a mean-field microkinetic model on RPBE//rev-vdW-DF2 (worse than guessing on published processes) predicts that ruthenium deposition on Ru(0001) via successive (η6-PhEt)Ru(η4-butadiene) and N2O thermal ALD half-cycles (doses: 10 Pa for 2 s then 100 Pa for 10 s, with 5 s purges, PhEt: ethylbenzene) (remark: this model missed its lab check; the precursor already loosens a ligand as it lands; the model has no sink for the precursor's carbon, so any that stays limits growth; self-limited growth, with solid C favoured) has a net Ru growth per cycle (300 °C) of 0.19 atoms/nm².
RPBE//r2SCAN+rVV10 predicts that the reaction N-H* + AlMe3 → N-AlMe2* + CH4 (first ligand exchange) on α-cristobalite SiO2(101) with 4.9 NH2 per nm² (1.63 nm² cell) (remark: not checked against measurements; the surface is metastable, as it has a lower form) has an adsorption energy before reaction (negative if bound) of -0.64 eV, a reaction energy (from the separated reactants to the separated products) of -0.88 eV, a reaction energy (from the separated reactants to the separated products, at the best site found) of -1.40 eV, a reaction energy (from the separated reactants to the adsorbed products, before desorption) of -0.72 eV and a desorption energy of the gaseous product of -0.16 eV.
PBEsol ΔSCF on r2SCAN+rVV10 geometries predicts that a Cl atom (bonded to Ti; Cl-Ti 2.24 Å) of intact adsorbed TiCl4 on adsorbate-free (111) surface of CoSi2 with Si/Co/Si as its top three atomic layers (coverage 0.91 per nm²) (remark: not checked against measurements; at best metastable, as a reacted form is lower) has a core-level Cl 2p3/2 binding-energy shift (relative to Cl bonded to Ti in gaseous TiCl4, after adding the adsorbate-free surface's work function) of -2.86 eV.
CCSD(T)//ωB97X-D3(BJ) gives the process e⁻ + BCl2(NH2) → BCl2 + NH2⁻ (dissociative attachment, gas phase) (remark: not checked against measurements) a thermochemical threshold energy at 0 K of 5.03 eV.